crystal, case, method, remark, "Al 2p3/2 core-level binding energy (CLBE, from the surface's pre-adsorption vacuum level, aligned to one measured peak) [eV]"
adsorbate-free β-Si3N4(0001), "Al atom (bonded to O and 2 C, and to N of the surface) of intact adsorbed AlMe2(OiPr), coverage 0.67 per nm²", HSE06 ΔSCF on r2SCAN+rVV10 geometries, "its lab check passed, but had no case like this; the surface is metastable, as it has a lower form; its calibration, in a metal, may not carry over; at best metastable, as a reacted form is lower", 80.84
"Al2O3(0001) (α phase, fluorinated, bridging F: 15.3 nm⁻²)", "surface Al atom (bonded to 2 F and 3 O; 1.1 Å below the adsorbate-free surface's top heavy atom) beside reacted CH2 (turned into CH2F (with F from the slab, on Al)), coverage 0.73 per nm²", HSE06 ΔSCF on r2SCAN+rVV10 geometries, "its lab check passed, but had no case like this; its calibration, in a metal, may not carry over; other products may be lower", 81.85
hydroxylated (111)-oriented slab of bixbyite In2O3 with 3.4 bridged OH groups per nm², "Al atom (in AlCl2; bonded to 2 Cl, and to 2 O of the surface) of the adsorbed product of the step O-H* + AlCl3 → O-AlCl2* + HCl, coverage 0.56 per nm²", r2SCAN ΔSCF on r2SCAN+rVV10 geometries, "its lab check passed, but had no case like this; its calibration, in a metal, may not carry over; the product may have lower forms", 78.75